Computed values

O6ScTa3 [#182], temperature: 300
functional: HSE06 hybrid DFT
phonon thermal conductivity along c at 300 K from Boltzmann transport calculations with the HSE06 hybrid functional: 9.03 W/m-K

PdSSe [#19]
functional: r2SCAN+rVV10
E_form: -0.32 eV/atom

S2Te [#166]
functional: r2SCAN+rVV10
G: 17 GPa
Young's modulus of elasticity: 44 GPa

LuPtSn [F-43m], (100) surface
functional: r2SCAN meta-GGA
specific surface energy: 1.34 J/m²